Calculated properties

Calculations on Cd2GeO4 in C2/m (on the lattice of Cd2SnO4) with hybrid DFT (HSE06) yield a calculated direct gap E_g,dir of 1.471 eV. With hybrid DFT (HSE06), we obtain for TlPF₆ in R-3m, No. 166 ((0001)-plane biaxial strain: +1.6%, cell clamped out of plane) a calculated direct gap E_g,dir of 7.470 eV. With r2SCAN0, we obtain for BeCu₂SnSeS₃ in P1, No. 1 (under an applied pressure of 10 GPa) a calculated direct gap E_g,dir of 2.885 eV. Calculations on CsRbH₄N₂ in Pm, No. 6 (-1.5% isotropic strain within the (001) plane) with DD-r2SCANH yield a calculated direct gap E_g,dir of 5.231 eV.